r2SCAN ΔSCF on r2SCAN+rVV10 geometries predicts that a surface Co atom (bonded to 9 Co, and to N of the adsorbate; 0.3 Å above the adsorbate-free surface's top heavy atom) beside intact adsorbed NEt3 on bare (0001)-oriented cobalt surface (coverage 1.19 per nm²) (remark: its lab check passed, but had no case like this; about the mean of a spin-split line) has a Co 2p3/2 binding energy shift relative to the substrate peak of -0.16 eV, an initial-state term of ΔEB(Co 2p3/2) relative to the substrate line of -0.23 eV and a final-state (screening) contribution to the Co 2p3/2 binding energy shift from the substrate line of 0.07 eV.